InAl5As6 (Cm) was studied in DFT (PBE), where its ⟨d⟩ from the As site to its 4 NNs equals 2.515 Å.
Within r2SCAN meta-GGA, Zn2SiGeAs4 (Pc) is found to have a ⟨d⟩ from the As site to its 4 NNs of 2.429 Å.